| Crystal | Case | Theory | Remark | Result |
|---|---|---|---|---|
| beta-Si3N4 (0001) with 6.0 OH and 6.0 NH groups per nm² | reaction N-H* + Ru(EtCp)(NC4H4) → N-Ru(EtCp)* + pyrrole (Ru(EtCp)(NC4H4) = (ethylcyclopentadienyl)(pyrrolyl)ruthenium), supercell area 1.50 nm², p_gas = 10 Pa | transition-state theory on rev-vdW-DF2//r²SCAN+rVV10 | this method missed its lab check on sticking probabilities; a higher saddle may lie on the way; other bonds change too; the saddle may be that of another motion; the slab has a lower form; with estimated vibrations | log10 of the net rate per site in s⁻¹ at 150 °C, ignoring competing reactions -9.6; log10 of the net rate per site in s⁻¹ at 250 °C, ignoring competing reactions -7.1; log10 of the net rate per site in s⁻¹ at 350 °C, ignoring competing reactions -5.6; log10 of the net rate per site in s⁻¹ at 450 °C, ignoring competing reactions -4.7 |
| amorphous SiO2 with 4.1 OH per 100 Å² of surface | reaction [C2H3O2]* + Ta(NMe2)5 → NMe2* + [C2H3O2]Ta(NMe2)4 (Ta(NMe2)5 = pentakis(dimethylamido)tantalum) at a full inhibitor layer of acetic acid (bound by AcOH + OH* → C2H3O2* + H2O; 3.4 per nm²), less one molecule per cell,, supercell area 1.45 nm², p_gas = 10 Pa | transition-state theory on ωB97M-V//r²SCAN+rVV10 | not checked against measurements; an unconfirmed saddle; one patch of a glass that a learned potential made; the separated products may be too high; the slab has a lower form; with estimated vibrations | log10 of the net rate per site in s⁻¹ at 150 °C, ignoring competing reactions -8.2; log10 of the net rate per site in s⁻¹ at 250 °C, ignoring competing reactions -7.3; log10 of the net rate per site in s⁻¹ at 350 °C, ignoring competing reactions -6.6 |
| bare Ru(0001) | reaction Hf(NEtMe)4 → Hf(NEtMe)3* + NEtMe* (Hf(NEtMe)4 = tetrakis(ethylmethylamido)hafnium) at a full inhibitor layer of bis(dimethylamino)dimethylsilane (bound by SiMe2(NMe2)2 → SiC6H17N2* + ½ H2; 1.9 per nm²), less one molecule per cell,, 1.57 nm² cell, gas at 10 Pa | transition-state theory on rev-vdW-DF2//r²SCAN+rVV10 | not checked against measurements; an unconfirmed saddle; the product can fall back, so it assumes a further step that takes 1 s; with estimated vibrations | log10 of the net rate per site in s⁻¹ at 150 °C, ignoring competing reactions -14.5; log10 of the net rate per site in s⁻¹ at 250 °C, ignoring competing reactions -15.6; log10 of the net rate per site in s⁻¹ at 350 °C, ignoring competing reactions -16.4 |
| (-111) facet of monoclinic HfO2 bearing 2.3 terminal and 2.3 bridging hydroxyl (OH) groups per square nanometer | reaction Hf(NMe2)4 → HfC6H18N3* + C2H6N(H)* (in which the surface's O-H bond parts, with what it took from the surface in brackets; Hf(NMe2)4 = tetrakis(dimethylamido)hafnium), supercell area 1.31 nm², p_gas = 10 Pa | transition-state theory on optB88-vdW//r²SCAN+rVV10 | r2SCAN+rVV10 missed its lab check on sticking probabilities; with estimated vibrations | log10 of the net rate per site in s⁻¹ at 150 °C, ignoring competing reactions 1.2; log10 of the net rate per site in s⁻¹ at 250 °C, ignoring competing reactions 3.3; log10 of the net rate per site in s⁻¹ at 350 °C, ignoring competing reactions 3.9; log10 of the net rate per site in s⁻¹ at 450 °C, ignoring competing reactions 2.9 |